DFT results

When tetragonal Ga1 Ge1 Li1 O4 [I-4] is calculated with HSE06+BSE, the refractive index at 589 nm including excitonic effects is 1.862.

When monoclinic H1 I1 O1 Sr1 [C2/m] is calculated with HSE06+BSE, the refractive index at 589 nm including excitonic effects is 2.010.